First-principles data

When CrKSe2 in Fd-3m is calculated with r²SCAN, the ΔH_f is -1.04 eV/atom. When α-CoI2 is calculated with r2SCAN+rVV10, the E_AFM − E_FM at the same geometry is -9.2 meV per magnetic atom, the shift in FM stabilisation energy relative to antiparallel order for each 1% of volume expansion is 0.91 meV per magnetic atom, the ferromagnetic moment size normalised to that in the antiparallel configuration is 1.00, the volume change on going from antiparallel to parallel spin order is 0.76 %, the unsigned change in the stabilisation energy of parallel over antiparallel spins under +1% volumetric strain is 0.91 meV per magnetic atom and the magnitude of the critical volume strain for the energy crossover of the two magnetic orderings is 9.6 %. We ran HSE on MoNaO2 in C2/m and found that its E_g (HSE06) is 2.34 eV. When Sc2Mn3Ru in P63/mmc is calculated with r²SCAN, the V/N is 16.3 Å³/atom. We ran r2SCAN+rVV10 on Gd8O8Br3 in C2/m and found that its ΔH_f is -3.12 eV/atom. When Hf2LaCsS6 in C2/m is calculated with r²SCAN, the G-modulus is 14 GPa and the Young's modulus (Y) is 35 GPa. When CoBe2BO3F3 in Cm is calculated with r2SCAN+U+rVV10, the V/N is 8.7 Å³/atom. We ran GGA-PBE on Ti2O2N in Pnma and found that its theoretical density is 5.10 g/cm^3, its signed distance to the hull of all other phases (positive above) is 194 meV atom⁻¹, its cohesive energy (E_coh) is 6.74 eV/atom and its DOS(E_F) is 0.38 per eV per atom. When BaCdOTe in P63mc is calculated with HSEsol, the theoretical E_g is 2.49 eV. When RbAgTe in P4/nmm is calculated with GGA-PBE, the V/N is 33.8 Å³/atom. When MnK4O4I in P3m1 is calculated with r²SCAN, the theoretical E_g is 2.12 eV. We ran r2SCAN+U on honeycomb Co2Li3SbO6 (remark: the magnetic order is undecided) and found that its largest atom-resolved magnetic moment is 2.61 μB, its saturation magnetization is 0.00 T and its energy by which FM order is favored over the best competing order is 0.0 meV per magnetic atom. We ran HSE on NaPO3 in P212121 and found that its magnetic moment is 0.00 Bohr magnetons per atom. We ran r2SCAN+U on NaFe3Ge2O8 in Pmna and found that its ΔH_f is -1.79 eV/atom. When glaserite-type V2LuRb3O8 is calculated with r2SCAN+rVV10, the theoretical density is 4.68 g/cm^3, the signed distance to the hull of all other phases (positive above) is -36 meV atom⁻¹ and the cohesive energy (E_coh) is 5.67 eV/atom. When VOClF in Ima2 is calculated with r2SCAN+U, the G-modulus is 18 GPa and the Young's modulus (Y) is 48.5 GPa. We ran r2SCAN+U+rVV10 on VTlHBr2 in C2 and found that its magnetic moment is 0.00 Bohr magnetons per atom. We ran HSE on SrTlO2Cl in C2/m and found that its theoretical smallest direct band-gap energy E_g,dir is 3.34 eV. When MnNiI2 in R3m is calculated with r²SCAN, the theoretical density is 5.20 g/cm^3, the signed distance to the hull of all other phases (positive above) is 299 meV atom⁻¹ and the cohesive energy (E_coh) is 2.92 eV/atom. When AlRhEr in Pnma is calculated with GGA-PBE, the theoretical density is 8.71 g/cm^3, the signed distance to the hull of all other phases (positive above) is -82 meV atom⁻¹ and the DOS(E_F) is 0.58 per eV per atom. We ran GGA-PBE on RuFeSb in F-43m and found that its V/N is 18.3 Å³/atom. When BeAlB in F-43m is calculated with r2SCAN+rVV10, the theoretical density is 2.57 g/cm^3, the signed distance to the hull of all other phases (positive above) is -34 meV atom⁻¹ and the cohesive energy (E_coh) is 4.73 eV/atom. We ran r²SCAN on BeCuCs2F6 in P21/m and found that its theoretical density is 4.29 g/cm^3, its signed distance to the hull of all other phases (positive above) is 15 meV atom⁻¹ and its cohesive energy (E_coh) is 4.29 eV/atom. We ran r2SCAN+rVV10 fit to orders, Monte Carlo on V3Cr2I12 in C2/m (transition: Curie) and found that its T_C (energy-mapping method) is 52 K.